Calculations on the band of the C-C stretch of CH bonded to two C and Hf (the lower in wavenumber of 2 such; one mode per cell) at the reacting site after the step O-Hf(C5H5)(NMe2)2* → O-HfH(C5H5)(NMe2)* + MeN=CH2 (earlier: HfCp(NMe2)3 binds at O-H and loses NMe2 as HNMe2) on Q³ α-cristobalite SiO2(101) surface (4.9 SiOH nm⁻²) (A_cell = 1.6 nm²) with r2SCAN+rVV10 (remark: not checked against measurements; the product may have lower forms) yield an IR band intensity per simulation cell (electric field along the surface normal) of 0.3 km/mol.